{"compound": "diamond-cubic Ge", "space_group": "Fd-3m", "system": "Al on Ge's site next to In on Ge's site, net spin 1 μB at charge -1 and 0 μB at charge -2", "method": "HSE06 + one-dimensional multiphonon theory", "remark": "the pair isn't bound at some charges; such values missed their lab check badly, and real capture can be far faster", "direct multiphonon capture cross-section at 300 K (electron capture at charge -1) [cm²]": 2e-17, "direct multiphonon capture cross-section at 150 K (electron capture at charge -1) [cm²]": 4.8e-18, "direct multiphonon capture cross-section at 450 K (electron capture at charge -1) [cm²]": 3.2e-17, "direct multiphonon capture coefficient at 300 K (electron capture at charge -1) [cm³/s]": 5e-10, "activation energy of the capture cross-section near 300 K (electron capture at charge -1) [eV]": 0.04}
{"compound": "otherwise bare GaSb(110)", "system": "reaction CH3* → CH2* + H* (decomposition of an adsorbed fragment; the group's H moves to a surface Ga atom that is two bonds from its site, and its C atom bonds to a surface Sb atom that is bonded to its site) at two bonded surface atoms (Ga-CH3 and Sb-H), in-plane supercell area 1.58 nm²", "method": "HSE06-D3(BJ)//r2SCAN+rVV10", "remark": "not checked against measurements", "reaction energy [eV]": 1.28}
{"compound": "layered hexagonal phase of GaN with an indium cation fraction of 8.33%, constrained to stay flat", "system": "lattice-matched in plane to wurtzite (0001), biaxially strained by -1%, one SQS supercell (Ga44In4N48)", "method": "DFT (LDA)", "remark": "not checked against measurements", "energy relative to the wurtzite film [meV per formula unit]": 622.3}
{"compound": "the gas-phase ligand exchange RuF5 + SiH(CH3)3 → RuHF4 + SiF(CH3)3", "method": "PW6B95-D3(BJ)//ωB97X-D3(BJ)", "remark": "not checked against measurements", "reaction enthalpy at 298 K [kJ/mol]": -239.7}
{"compound": "SiO2(101) (α-cristobalite, 4.9 single silanols/nm²)", "system": "band of the bend of OH bonded to Si (mixed with the Si-O stretch of OH bonded to Si; one mode per cell) at the reacting site after the step O-H* + Hf(MeCp)2Me(OMe) → O-Hf(MeCp)2Me* + MeOH, 1.6 nm² per periodic cell", "method": "DFT (PBEsol)", "remark": "such values missed their lab check in r2SCAN+rVV10; the product may have lower forms", "harmonic wavenumber [cm-1]": 895}
{"compound": "one H atom on free-standing graphene with a divacancy", "system": "at the transition state for passing through", "method": "r2SCAN+rVV10", "distance from the sheet's mid-plane [Å]": 1.17, "Bader charge of H [e]": 0.09, "magnetic moment in the PAW sphere of H [μB]": 0.02, "shortest distance from the guest H to the sheet's C [Å]": 1.09, "largest displacement of an atom of the sheet [Å]": 0.42, "deformation energy of the sheet [eV]": 0.97}
{"compound": "polar orthorhombic HfO2", "space_group": "#29", "system": "Fe in an interstitial position (Fe(i))", "method": "DD-RSH-CAM", "remark": "a lower state may be missing; this method missed its lab check on levels", "emission width at 300 K (electron capture at charge +3) [eV]": 0.74}
{"compound": "amorphous Ta2O5 with 4.7 OH per nm²", "system": "Br atom (bonded to Ta of the surface; accepting an H bond from O) of reacted HBr (split into Br (on Ta) and H (on O)), coverage 0.79 per nm²", "method": "HSE06 ΔSCF on r2SCAN+rVV10 geometries", "remark": "not checked against measurements; one small patch, and a learned potential made the glass; the surface is metastable, as it has a lower form; other products may be lower", "core-level Br 3d5/2 binding-energy shift (relative to Br bonded to H in gaseous HBr) [eV]": -4.18}